Simulation summary

## Al2AsGa2P2Sb (Pmm2, orthorhombic)
PET-OMAD-S (machine-learned potential) results
remark: without LO-TO splitting
highest phonon wavenumber at q = 0 (without LO–TO splitting): 406 1/cm

## LaSTe3Tl2Y (Pm, monoclinic)
DFT (r2SCAN) results
static relative permittivity: 20.2

## LuO8ScV2 (I-4, tetragonal)
DFT-PBEsol results
orientationally averaged electronic relative permittivity ε_r,∞: 5.750
isotropically averaged refractive index n(λ → ∞): 2.398
birefringence n_∥ − n_⊥ relative to the optic axis: -0.149

## BrCl4IRb2S (I4mm, tetragonal)
MACE-MPA-0 (machine-learned potential) results
cell volume per atom: 33.6 Å³ per atom

## Ba2CrNbO5S (I4mm, tetragonal)
hybrid DFT (HSE06) results
remark: not the ground state
maximum atom-resolved spin moment: 2.676 μB

## MgPdRhZn (F-43m, cubic)
MACE-MPA-0 (machine-learned potential) results
ΔE_f: -0.58 eV per atom

## C5Ti4 (I4/m, tetragonal)
DFT-PBEsol results
cell volume per atom: 10.9 Å³ per atom

## Cr3Si-type Nb3Si
AM05 results
ΔE_f: -0.45 eV per atom